amorphous Al2O3 with 7.2 OH per nm², reaction O-H* + SiMe2(C2H4CF3)(NMe2) → O-SiMe2(C2H4CF3)* + HNMe2 (SiMe2(C2H4CF3)(NMe2) = (dimethylamino)dimethyl(3,3,3-trifluoropropyl)silane), 1.11 nm² cell | optB88-vdW//r2SCAN+rVV10 (remark: not checked against measurements; one patch of a glass that a learned potential made; the gaseous product is hardly bound there; the slab has a lower form) | reaction energy (from the separated reactants to the adsorbed products): -0.78 eV
Al(CH$_3$)Cl$_2$* → Al(CH$_3$)Cl* + Cl* on the Al-terminated θ-CuAl$_2$(001) surface | r2SCAN+rVV10//rev-vdW-DF2 (remark: this method puts whole depositions too far uphill) | reaction energy (each species adsorbed separately): 0.11 eV